First-principles data

Q: What does mTASK give for ScSb3Se4Te2 [Cm, No. 8] (-3% uniaxial deformation along [010], cell otherwise fixed)?
A: The calculated minimum direct band gap is 1.430 eV.

Q: What does HSE06 give for AgC2N3 [Pnma, No. 62]?
A: The calculated minimum direct band gap is 5.047 eV.

Q: What does TPSSh give for Na4TeO5 [I4, No. 79] ((110) plane strained biaxially by -0.5%)?
A: The calculated minimum direct band gap is 3.253 eV.

Task: estimate the HSE06 result for CdPb4S4Se [R3m, No. 160] (using the MgPb4S4Se cell parameters).
Answer: calculated minimum direct band gap 0.979 eV